Computed values

## gaseous Fe(chd)(CO)2, name: dicarbonyl(1,3-cyclohexadiene)iron
binary-encounter-Bethe (BEB) theory on G0W0 levels//ωB97X-D3(BJ) results
remark: not checked against measurements; a ground state's spin is unsure
electron-impact TICS at 50 eV: 23.5 Å²
electron-impact TICS at 70 eV: 25.5 Å²
electron-impact TICS at 100 eV: 25.5 Å²
electron-impact TICS at 200 eV: 21.3 Å²
electron-impact TICS at 500 eV: 13.1 Å²
electron-impact TICS at 1000 eV: 8.10 Å²